Calculations on the neutral Hg$_\text{Li}$ defect in Li$_2$HgBr$_4$ (lithium mercury bromide) (space group I$\bar{4}$2m) (supercell size: 35 atoms) with r2SCAN+D4 yield a total magnetization of the cell of 1 μB and a largest local magnetic moment (spin contribution) of 0.354 μB.
With TASK, we obtain for the (010) surface plane of Cs$_2$TlAs (cesium thallium arsenide) (space group P2$_1$/m) (d$_{slab}$ = 5.0 Å) a VBM depth below vacuum of 0.94 eV.
Calculations on Ag substituting for Zn in Mg5ZnO6 (space group P4/mmm) (1 in 4) with HSE06 hybrid DFT (remark: doubtful) yield a total magnetization of the cell of 0.000 μB and a largest local magnetic moment (spin contribution) of 0.000 μB.
With HSE06 hybrid DFT, we obtain for BaYNO (space group Pca2$_1$) an enthalpy of formation of -2.07 eV/atom.
Calculations on the (010) surface plane of Fe$_3$Si$_4$ (iron silicide) (space group C2/m) (d$_{slab}$ = 3.6 Å) with DFT (PBEsol) yield a net magnetic moment μ of 0.87 μB/atom.
With HSE06 hybrid DFT, we obtain for a neutral Ru-on-Sc antisite (site 1 of 2) in Sc2Ru4GaAl (space group P4/mmm) (32-atom cell) a density of states within about 0.4 eV of the Fermi energy of 0.769 states/eV per atom.
With DFT (PBEsol), we obtain for a neutral Pb vacancy (site 1 of 2) in Pb4SnTe5 (space group Immm) (30-atom cell) a calculated widest gap in the density of states around E$_F$ of 0.498 eV and a calculated E$_{LUMO}$ − E$_{HOMO}$ of 0.000 eV. In the lab, Pb0.8Sn0.2Te (alloy, Fm-3m) shows a band gap of 0.21 eV (300 K, p-type, near-surface region, from extrapolation of capacitance curve, electrolyte capacitance-voltage).
Calculations on the Ru$_\text{Al}$ defect in rhombohedral lanthanum aluminate (site fraction 1/8) with HSE06 hybrid DFT (remark: doubtful) yield a calculated widest gap in the density of states around E$_F$ of 2.182 eV. Measurements on undoped LaAlO3 (perovskite, R-3c) find a band gap of 5.6 eV.
Calculations on the (100) surface of Sn3Ge2Si (space group I-4m2) (6.5 Å film, hydrogen-capped) with HSEsol yield a calculated band gap of 1.72 eV.
With DFT (PBEsol), we obtain for the (10$\bar{1}$1) surface plane of Pd$_3$S$_2$ (palladium sulfide) (space group R32) (d$_{slab}$ = 8.7 Å) a surface formation energy of 0.68 J/m2.
Calculations on the Bi$_\text{Pd}$ defect (11-fold site) in Pd$_2$Ge (palladium germanide) (space group P31m) (site fraction 1/18) with r2SCAN meta-GGA yield a unit-cell edge length a of 6.745 angstrom, a c of 3.568 angstrom, a ⟨d$_{NN}$⟩ (dopant site, 11-fold coordination) of 2.988 angstrom and a relative change in volume per atom of 3.679 %.
With r2SCAN+SOC, we obtain for the W$_\text{Ta}$ defect (site 3 of 3) in ZrTa$_5$Al$_2$C$_4$ (zirconium tantalum aluminum carbide) (space group P$\bar{3}$m1) (site fraction 1/20) a density of states within about 0.4 eV of the Fermi energy of 0.241 states/eV per atom.
Calculations on GeSi$_5$(010) surface (space group Pmn2$_1$) (H-capped slab of thickness 11.6 Å) with DFT-LDA yield a conduction band minimum below the vacuum level of 3.92 eV.
Calculations on the Ti-Nb compound Ti$_3$Nb (space group Amm2) with OFR2 yield a density of states within about 0.2 eV of the Fermi energy of 1.643 states/eV per atom and a mean magnitude of the group velocity on the Fermi surface of 2.511 10⁵ m/s.
With rVV10, we obtain for a neutral Pt-on-Mg antisite in MgPt3O8 (space group R-3m) (48-atom cell) a total magnetization of the cell of 0.000 μB and a largest local magnetic moment (spin contribution) of 0.000 μB.
With DFT (PBEsol), we obtain for GdCoSi$_3$ (gadolinium cobalt silicide) (space group Fmm2) an aggregate compressional wave velocity V$_P$ of 6.038 km s⁻¹, a v$_t$ (polycrystal) of 3.477 km s⁻¹ and a Debye temperature Θ$_D$ from the average sound velocity of 462.4 K.
With r2SCAN meta-GGA, we obtain for PbSn2Te3 (space group Immm) an enthalpy of formation of -0.34 eV/atom.
Calculations on the Ni-Mn-Fe compound Ni$_4$Mn$_3$Fe (space group I4/mmm) with HSE06 hybrid DFT yield a density of states within about 0.4 eV of the Fermi energy of 0.272 states/eV per atom, a spin polarisation near the Fermi level of -18.20 % and a largest local magnetic moment (spin contribution) of 3.994 μB.
Calculations on the Ba$_\text{Sr}$ defect in Sr-Au-Ag compound SrAuAg (space group Pnma) (site fraction 1/8) with r2SCAN+SOC (remark: doubtful: it includes the strain energy of another functional's geometry) yield a substitution energy of 0.11 eV.
Calculations on the (010) surface of TiMoAl2 (space group Imm2) (6.3 Å film) with r2SCAN meta-GGA yield a calculated band gap of 0.00 eV.
Calculations on Ge substituting for C in Nb2C (space group P-3m1) (1 in 9) with HSE06 hybrid DFT yield a substitution energy of 4.28 eV.
With HISS, we obtain for the Sr-Pt-Bi compound Sr$_8$PtBi$_5$ (space group I$\bar{4}$) a density of states within about 0.4 eV of the Fermi energy of 0.471 states/eV per atom.
Calculations on Ni$_6$Zn$_2$C (nickel zinc carbide) (space group Fm$\bar{3}$m) with WC yield a density of states within about 0.4 eV of the Fermi energy of 0.513 states/eV per atom.
With DFT (PBEsol), we obtain for the neutral Si$_\text{Ge}$ defect in SrRhGe$_2$Si (space group I4mm) (25-atom host supercell, chemical potentials taken from the elemental phases) a defect formation energy of -0.06 eV.